DFT results

Calculations on B migration by the interstitial mechanism in W [Pm-3n] with r2SCAN + harmonic transition-state theory (remark: this method missed its lab check on diffusivities) yield a base-10 logarithm of the diffusivity D (m²/s) at 100 °C of -15.6, a base-10 logarithm of the diffusivity D (m²/s) at 400 °C of -11.6, a base-10 logarithm of the diffusivity D (m²/s) at 800 °C of -9.7, a diffusion activation energy Q (from the slope of the Arrhenius plot at 400 °C) of 0.66 eV and a common logarithm of the diffusion frequency factor D₀ in m²/s at 400 °C of -6.6.
Calculations on diffusion of interstitial iodine in titanium trialuminide [I4/mmm, No. 139] (at rest I takes a site of Al and pushes that atom out, in the slowest direction, nearly isotropic) with PBEsol + harmonic transition-state theory on rescaled r2SCAN geometries and vibrations (remark: not checked against measurements; the lowest interstitial has a host atom off its site, which may take a high barrier to reach; a lower, broken-up form of the interstitial isn't counted; the small cell strains the saddle, raising its energy; one saddle of the network is mostly a move of host atoms, with an assumed prefactor; a lower path may have been missed; most of the impurity would be trapped at vacancies, so a measured diffusivity would be lower; reaching this path from the most stable site may cost more) yield a base-10 logarithm of the diffusivity D (m²/s) at 100 °C of -37.3, a base-10 logarithm of the diffusivity D (m²/s) at 400 °C of -23.8, a base-10 logarithm of the diffusivity D (m²/s) at 800 °C of -17.5, a diffusion activation energy Q (from the slope of the Arrhenius plot at 400 °C) of 2.25 eV and a common logarithm of the diffusion frequency factor D₀ in m²/s at 400 °C of -6.9.
Calculations on diffusion of interstitial phosphorus in zirconium disilicide [Cmcm, No. 63] (at rest P takes a site of Si and pushes that atom out, in the fastest direction, along [100]) with RPBE + harmonic transition-state theory on rescaled r2SCAN geometries and vibrations (remark: not checked against measurements; one saddle of the network is mostly a move of host atoms, with an assumed prefactor; a lower path may have been missed; most of the impurity would be trapped at vacancies, so a measured diffusivity would be lower) yield a base-10 logarithm of the diffusivity D (m²/s) at 100 °C of -19.2, a base-10 logarithm of the diffusivity D (m²/s) at 400 °C of -13.7, a base-10 logarithm of the diffusivity D (m²/s) at 800 °C of -11.2, a diffusion activation energy Q (from the slope of the Arrhenius plot at 400 °C) of 0.91 eV and a common logarithm of the diffusion frequency factor D₀ in m²/s at 400 °C of -6.9.
Calculations on an extra F atom in amorphous Ru80P20 (mean over cells, no tunneling) with PBEsol + harmonic transition-state theory on rescaled r2SCAN geometries and vibrations (remark: not checked against measurements; a most stable site has a host atom moved to another place, and a lower one may have been missed; leaves out a cell with no converged saddle; for H in metallic glasses such barriers are mostly above the measured ones; a learned potential made the glass; may be off by several orders of magnitude) yield a lg(D/(m²·s⁻¹)) at 25 °C of -41.1, a lg(D/(m²·s⁻¹)) at 100 °C of -34.3 and a lg(D/(m²·s⁻¹)) at 400 °C of -22.2.
With RPBE + harmonic transition-state theory on rescaled r2SCAN geometries and vibrations, we obtain for diffusion of interstitial chlorine in molybdenum phosphide [P$\bar{6}$m2, No. 187] (on the way Cl takes a site of P and pushes that atom out, in the slowest direction, within the (001) plane) (remark: not checked against measurements; the small cell strains the saddle, raising its energy; one saddle of the network is mostly a move of host atoms, with an assumed prefactor; most of the impurity would be trapped at vacancies, so a measured diffusivity would be lower; reaching this path from the most stable site may cost more) a base-10 logarithm of the diffusivity D (m²/s) at 100 °C of -39.0, a base-10 logarithm of the diffusivity D (m²/s) at 400 °C of -24.2, a base-10 logarithm of the diffusivity D (m²/s) at 800 °C of -17.3, a diffusion activation energy Q (from the slope of the Arrhenius plot at 400 °C) of 2.47 eV and a common logarithm of the diffusion frequency factor D₀ in m²/s at 400 °C of -5.7.
With r2SCAN+rVV10 + harmonic transition-state theory on rescaled r2SCAN geometries and vibrations, we obtain for diffusion of interstitial carbon in tungsten disilicide [I4/mmm, No. 139] (in the fastest direction, within the (001) plane) (remark: not checked against measurements; most of the impurity would be trapped at vacancies, so a measured diffusivity would be lower) a base-10 logarithm of the diffusivity D (m²/s) at 100 °C of -17.7, a base-10 logarithm of the diffusivity D (m²/s) at 400 °C of -12.9, a base-10 logarithm of the diffusivity D (m²/s) at 800 °C of -10.5, a diffusion activation energy Q (from the slope of the Arrhenius plot at 400 °C) of 0.81 eV and a common logarithm of the diffusion frequency factor D₀ in m²/s at 400 °C of -6.8.
With RPBE + harmonic transition-state theory on rescaled r2SCAN geometries and vibrations, we obtain for diffusion of interstitial helium in titanium monosilicide [Pnma, No. 62] (in the fastest direction, along [010]) (remark: not checked against measurements) a base-10 logarithm of the diffusivity D (m²/s) at 100 °C of -11.4, a base-10 logarithm of the diffusivity D (m²/s) at 400 °C of -9.4, a base-10 logarithm of the diffusivity D (m²/s) at 800 °C of -8.5, a diffusion activation energy Q (from the slope of the Arrhenius plot at 400 °C) of 0.32 eV and a common logarithm of the diffusion frequency factor D₀ in m²/s at 400 °C of -7.0.
Calculations on He migration by the interstitial mechanism in Ni2Al3 [P-3m1] (in the slowest direction, along [001]) with r2SCAN+rVV10 + harmonic transition-state theory on rescaled r2SCAN geometries and vibrations (remark: not checked against measurements) yield a base-10 logarithm of the diffusivity D (m²/s) at 100 °C of -58.6, a base-10 logarithm of the diffusivity D (m²/s) at 400 °C of -34.6, a base-10 logarithm of the diffusivity D (m²/s) at 800 °C of -23.4, a diffusion activation energy Q (from the slope of the Arrhenius plot at 400 °C) of 3.99 eV and a common logarithm of the diffusion frequency factor D₀ in m²/s at 400 °C of -4.7.
Calculations on diffusion of interstitial helium in vanadium disilicide [P6$_2$22, No. 180] (in the fastest direction, along [001]) with r2SCAN + harmonic transition-state theory (remark: not checked against measurements; rough, as the barrier is comparable to kT; most of the impurity would be trapped at vacancies, so a measured diffusivity would be lower; reaching this path from the most stable site may cost more) yield a base-10 logarithm of the diffusivity D (m²/s) at 100 °C of -7.8, a base-10 logarithm of the diffusivity D (m²/s) at 400 °C of -7.3, a base-10 logarithm of the diffusivity D (m²/s) at 800 °C of -7.0, a diffusion activation energy Q (from the slope of the Arrhenius plot at 400 °C) of 0.09 eV and a common logarithm of the diffusion frequency factor D₀ in m²/s at 400 °C of -6.6.
Calculations on P migration by the interstitial mechanism in NbSi2 [P6222] (on the way P takes a site of Si and pushes that atom out, in the slowest direction, within the (001) plane) with RPBE + harmonic transition-state theory on rescaled r2SCAN geometries and vibrations (remark: not checked against measurements; one saddle of the network is mostly a move of host atoms, with an assumed prefactor; most of the impurity would be trapped at vacancies, so a measured diffusivity would be lower) yield a base-10 logarithm of the diffusivity D (m²/s) at 100 °C of -16.3, a base-10 logarithm of the diffusivity D (m²/s) at 400 °C of -11.8, a base-10 logarithm of the diffusivity D (m²/s) at 800 °C of -9.8, a diffusion activation energy Q (from the slope of the Arrhenius plot at 400 °C) of 0.74 eV and a common logarithm of the diffusion frequency factor D₀ in m²/s at 400 °C of -6.3.
Calculations on diffusion of interstitial phosphorus in Os-Al compound OsAl [Pm$\bar{3}$m, No. 221] with RPBE + harmonic transition-state theory on rescaled r2SCAN geometries and vibrations (remark: not checked against measurements; most of the impurity would be trapped at vacancies, so a measured diffusivity would be lower) yield a base-10 logarithm of the diffusivity D (m²/s) at 100 °C of -13.1, a base-10 logarithm of the diffusivity D (m²/s) at 400 °C of -10.0, a base-10 logarithm of the diffusivity D (m²/s) at 800 °C of -8.5, a diffusion activation energy Q (from the slope of the Arrhenius plot at 400 °C) of 0.52 eV and a common logarithm of the diffusion frequency factor D₀ in m²/s at 400 °C of -6.1.
Calculations on P migration by the interstitial mechanism in Mo3Al [Pm-3n] with r2SCAN+rVV10 + harmonic transition-state theory on rescaled r2SCAN geometries and vibrations (remark: not checked against measurements; most of the impurity would be trapped at vacancies, so a measured diffusivity would be lower) yield a base-10 logarithm of the diffusivity D (m²/s) at 100 °C of -10.0, a base-10 logarithm of the diffusivity D (m²/s) at 400 °C of -8.5, a base-10 logarithm of the diffusivity D (m²/s) at 800 °C of -7.9, a diffusion activation energy Q (from the slope of the Arrhenius plot at 400 °C) of 0.24 eV and a common logarithm of the diffusion frequency factor D₀ in m²/s at 400 °C of -6.8.